DFT results

crystal; space group; system; functional; remark; ΔE_f [eV]
MgZnSe2; P3m1; neutral Zn vacancy (site 3 of 3), 36-atom cell, from the pure elements; PBEsol+D3(BJ); doubtful: it includes the strain energy of another functional's geometry; 3.68
rhombohedral LaIr2CoAl4; R-3m, no. 166; neutral Al monovacancy (4-fold site), 32-atom cell, from the pure elements; r2SCAN+SOC; -; 2.65
trigonal Sn4PtS10; P-3m1, no. 164; neutral Sn monovacancy (site 2 of 2), 45-atom cell, from the pure elements; HSE06+D3(BJ); doubtful: it includes the strain energy of another functional's geometry; 3.64
hexagonal LaSF; P6_3/mmc, no. 194; neutral S monovacancy, 24-atom cell, from the pure elements; WC; -; 4.93
Hf2TaS5Te; P3m1; neutral S vacancy (site 4 of 5), 36-atom cell, from the pure elements; rVV10; -; 4.23
Zr2ZnGa3; R-3m; neutral Zr vacancy, 24-atom cell, from the pure elements; DFT-r2SCAN; -; 2.21
cubic Cr2GaSe4; Fd-3m, no. 227; neutral Ga monovacancy, 28-atom cell, from the pure elements; DFT-HSE06; doubtful: it includes the strain energy of another functional's geometry; -0.63
In7N6As; P1; neutral N vacancy (site 3 of 6), 28-atom cell, from the pure elements; r2SCAN+D4; -; 1.74